First-principles data

r²SCAN predicts that Ca2Ni3AlSi4 (P-4m2) has a width of the hyperbolic frequency range of 0.00 eV and a mean ε2 over 800–2500 nm (interband only, no Drude term) of 29.
r²SCAN predicts that BaMg8Al4 (I4/mmm) has a width of the hyperbolic frequency range of 0.00 eV and a mean ε2 over 800–2500 nm (interband only, no Drude term) of 62.
r²SCAN predicts that Ta5Nb6Mo (Cmmm) has a width of the hyperbolic frequency range of 0.00 eV and a mean ε2 over 800–2500 nm (interband only, no Drude term) of 20.
r²SCAN predicts that YCuGa2Al (I-4m2) has a width of the hyperbolic frequency range of 0.07 eV and a mean ε2 over 800–2500 nm (interband only, no Drude term) of 32.
r²SCAN gives ordered Zr0.25Ti0.75 (Pmm2) a width of the hyperbolic frequency range of 0.00 eV and a mean ε2 over 800–2500 nm (interband only, no Drude term) of 44.
r²SCAN gives YTi2Si4 (Immm) a width of the hyperbolic frequency range of 0.00 eV and a mean ε2 over 800–2500 nm (interband only, no Drude term) of 38.
r²SCAN predicts that Ba3Au4Si4 (C2/m) has a width of the hyperbolic frequency range of 0.00 eV and a mean ε2 over 800–2500 nm (interband only, no Drude term) of 27.
r²SCAN gives SrPdCuZn2 (Imm2) a width of the hyperbolic frequency range of 0.00 eV and a mean ε2 over 800–2500 nm (interband only, no Drude term) of 34.
r²SCAN gives Ba3Pt7Cu2 (R-3m) a width of the hyperbolic frequency range of 0.00 eV and a mean ε2 over 800–2500 nm (interband only, no Drude term) of 22.
r²SCAN predicts that Y2Pd3CuSn4 (P-4m2) has a width of the hyperbolic frequency range of 0.00 eV and a mean ε2 over 800–2500 nm (interband only, no Drude term) of 26.
r²SCAN predicts that La3PdIn12 (P4/mmm) has a width of the hyperbolic frequency range of 0.00 eV and a mean ε2 over 800–2500 nm (interband only, no Drude term) of 58.
r²SCAN predicts that Y2PdPt3Ga4 (P-4m2) has a width of the hyperbolic frequency range of 0.00 eV and a mean ε2 over 800–2500 nm (interband only, no Drude term) of 47.
r²SCAN predicts that η-AuSn4 (Ccce) has a width of the hyperbolic frequency range of 0.00 eV and a mean ε2 over 800–2500 nm (interband only, no Drude term) of 71.
r²SCAN gives Sc2RuAuC (P4/mmm) a width of the hyperbolic frequency range of 0.00 eV and a mean ε2 over 800–2500 nm (interband only, no Drude term) of 36.
r²SCAN gives Ni2PdGe4 (R-3m) a width of the hyperbolic frequency range of 0.00 eV and a mean ε2 over 800–2500 nm (interband only, no Drude term) of 30.
r²SCAN gives Zr12AuAl3 (P4/mmm) a width of the hyperbolic frequency range of 0.00 eV and a mean ε2 over 800–2500 nm (interband only, no Drude term) of 53.
r²SCAN predicts that Sc2Pd4GaSn (R-3m) has a width of the hyperbolic frequency range of 0.00 eV and a mean ε2 over 800–2500 nm (interband only, no Drude term) of 29.
r²SCAN predicts that LiAu3Sn4 (P6_3mc) has a width of the hyperbolic frequency range of 0.00 eV and a mean ε2 over 800–2500 nm (interband only, no Drude term) of 61.
r²SCAN gives Hf2PdAl (P4/nmm) a width of the hyperbolic frequency range of 0.00 eV and a mean ε2 over 800–2500 nm (interband only, no Drude term) of 41.
r²SCAN gives Zn2Sn (Cmcm) a width of the hyperbolic frequency range of 0.00 eV and a mean ε2 over 800–2500 nm (interband only, no Drude term) of 75.
r²SCAN gives SrCa2Mg3 (P4/mmm) a width of the hyperbolic frequency range of 0.00 eV and a mean ε2 over 800–2500 nm (interband only, no Drude term) of 11.
r²SCAN predicts that ordered LaPt2Ge1.5Si0.5 (P-4m2) has a width of the hyperbolic frequency range of 0.00 eV and a mean ε2 over 800–2500 nm (interband only, no Drude term) of 31.
r2SCAN+rVV10 predicts that CaSn2Sb2 (Cmcm) has a width of the hyperbolic frequency range of 0.00 eV and a mean ε2 over 800–2500 nm (interband only, no Drude term) of 62.
r²SCAN gives Pd2Ge (P4/nmm) a width of the hyperbolic frequency range of 0.00 eV and a mean ε2 over 800–2500 nm (interband only, no Drude term) of 41.